formula; symmetry; system; theory; remark; top zone-centre optical mode [1/cm]
orthorhombic Mg₂GaPN₄; Pmn2₁; biaxial ε_∥ = -1.6%, (001) plane; r2SCAN; without LO-TO splitting; 946
MnAgZnIn; P4mm; -1.5% uniaxial strain along [110]; r2SCAN; without LO-TO splitting; 196
La2Zn2PSbO2; P4mm; +1.5% uniaxial strain along [100]; r2SCAN; without LO-TO splitting; 419
La2Bi; I4/mmm; -; PET-MAD-S 1.6 (machine-learned potential); without LO-TO splitting; 104